optB88-vdW//rev-vdW-DF2 run on the reaction MoI* → Mo* + I* on Mo(110) precovered with 8.0 O per nm², 1.12 nm² cell (remark: the same calculation in rev-vdW-DF2 missed its lab check on clean surfaces' barriers; the layer rearranges into a higher form than its reference, and a lower one may exist; the barrier may be too high, as the path starts above the reactants' lowest state) finished: activation energy (E_a) relative to the adsorbed reactant state = 0.99 eV, reverse barrier height, E_b,rev, from products at infinite separation on the surface = 0.63 eV
RPBE//rev-vdW-DF2 run on decomposition of SiClCH₃* into CH₃* + SiCl* on the Si-terminated (021) facet of TiSi₂ in the C49 structure (cell axes a < c < b) finished: activation energy (E_a) relative to the adsorbed reactant state = 1.26 eV
RPBE//rev-vdW-DF2 run on elementary step CH₃F* → CH₃* + F* at the N/Ti-terminated (100) surface of TiN finished: activation energy (E_a) relative to the adsorbed reactant state = 0.63 eV, transition-state energy relative to the gas-phase reactant = 0.70 eV
r2SCAN+rVV10//rev-vdW-DF2 run on the reaction ring-C6* → chain-C6* on Ir(111), chain-C6: a chain of bare carbon atoms, ring-C6: a ring of bare carbon atoms (remark: the same calculation in rev-vdW-DF2 missed its lab check) finished: activation energy (E_a) relative to the adsorbed reactant state = 1.47 eV
rev-vdW-DF2 run on reaction Ta((CH3)3CNH)(NH)* → Ta((CH3)3CNH)N* + H* on N-terminated ε-TaN(10-11) (remark: this method missed its lab check) finished: activation energy (E_a) relative to the adsorbed reactant state = 0.73 eV
RPBE//rev-vdW-DF2 run on SiHI₂(ads) → SiHI(ads) + I(ads) on hexagonal MoSi₂(101̄1) (Si termination) (remark: the surface itself rearranges; an adsorbate has partly split) finished: activation energy (E_a) relative to the adsorbed reactant state = 0.06 eV
RPBE//rev-vdW-DF2 run on the reaction Al(C2H5)Cl2* → AlCl2* + C2H5* on Al/Ni-terminated NiAl(110) finished: activation energy (E_a) relative to the adsorbed reactant state = 0.74 eV, transition-state energy relative to the gas-phase reactant = 0.14 eV
rev-vdW-DF2 run on dissociation of adsorbed CCCHCHCHCHCHO into adsorbed CCCHCHCHCHCO and H on Cu(111) (remark: this method missed its lab check) finished: activation energy (E_a) relative to the adsorbed reactant state = 1.34 eV